First-principles data

an isolated pair of neutral N and Zr atoms, lowest electronic state found, head-on collision, by centre-of-mass energy by scalar-relativistic Hartree-Fock (remark: not checked against measurements) => distance of closest approach (at 1000 eV) 0.4164 Å, distance of closest approach (at 3000 eV) 0.2686 Å